Simulation summary

SnSi₂O₆ in C2, ε_biax = -2.4% in the (001) plane / GGA-PBEsol (remark: doubtful) / direction-averaged hole mass m_h (harmonic mean): 3.219 m0
Rb2MoO4 in C2/m, +0.75% uniaxial strain along [100] / GGA-PBE / direction-averaged hole mass m_h (harmonic mean): 4.220 m0 / σ (uniaxial, tension positive): 0.218 GPa